BrIn5S5 (Pmn2_1), hole-type charge carriers
functional: HSE06 with spin–orbit coupling
Seebeck coefficient α for a doping density of 1e+18/cm³ at 300 K: 502 uV/K
Seebeck coefficient α for a doping density of 1e+19/cm³ at 300 K: 306 uV/K
Seebeck coefficient α for a doping density of 1e+20/cm³ at 300 K: 128 uV/K
Seebeck coefficient α for a doping density of 1e+21/cm³ at 300 K: 17 uV/K